Simulation summary

## Mg/Hf co-substituted wurtzite AlN with cation-site fractions of 8.33% Mg and 8.33% Hf, (0001) film, +1% biaxial strain, Al₄₀Mg₄Hf₄N₄₈ SQS cell, homogeneous polarization switching via the h-BN-like structure
r2SCAN results
remark: not checked against measurements
activation barrier for ferroelectric switching: 262.3 meV per formula unit
energy of the switched state relative to the initial state, with the dopant sites unchanged: 3.2 meV per formula unit
spontaneous polarization P_s (half the switched charge along c): 118.9 μC cm⁻²

## amorphous In-Ga-Zn-O (In:Ga:Zn = 2:3:1), O atom (bonded to 2 In, 1 Ga and 1 Zn; 2.64 Å from the defect) at interstitial H (charge -1; as H on metal; nearest metals Ga at 1.6 Å, Ga at 2.3 Å, Ga at 2.5 Å, Ga at 2.7 Å and Ga at 3.0 Å)
r2SCAN results
remark: not checked against measurements; a learned potential made the glass; usually not the lowest form at this charge; without the cell's charged background, about 0.2 eV higher per unit of positive charge; with the core hole its sign may differ
initial-state O 1s core-level binding energy shift relative to the O average in the defect-free film: 0.07 eV
initial-state ΔBE(O 1s) vs. the same atom without the defect: -0.16 eV

## a-InGaO (In:Ga = 1:2), O atom (bonded to 2 In and 1 Ga; 3.97 Å from the defect) at an O vacancy (charge +2; the missing O was bonded to 2 In and 1 Ga; nearest metals In at 2.1 Å, Ga at 2.2 Å, In at 2.5 Å, In at 2.9 Å and In at 3.1 Å)
HSE06 on r²SCAN geometries results
remark: such values missed their lab check; a learned potential made the glass; includes a lasting rearrangement of the glass
¹⁷O quadrupole coupling constant (C_Q): 3.91 MHz

## a-InZnO (In:Zn = 1:5), Zn atom (bonded to 4 O and 1 H; to 4 O without the defect; 1.79 Å from the defect) at an O vacancy with one H 2.3 Å away (charge -1; as H on metal; the missing O was bonded to 1 In and 4 Zn; the metals nearest to the vacant site are Zn at 1.5 Å, Zn at 1.7 Å, Zn at 2.0 Å, Zn at 2.4 Å and In at 2.4 Å)
r2SCAN results
remark: not checked against measurements; a learned potential made the glass; it may ionize in a larger cell; metals trap two of the electrons, and in HSE06 such forms are almost never as stable as charge +1; without the cell's charged background, about 0.2 eV higher per unit of positive charge; with the core hole its sign may differ
initial-state Zn 1s core-level binding energy shift relative to the Zn average in the defect-free film: -0.18 eV
initial-state ΔBE(Zn 1s) vs. the same atom without the defect: 0.11 eV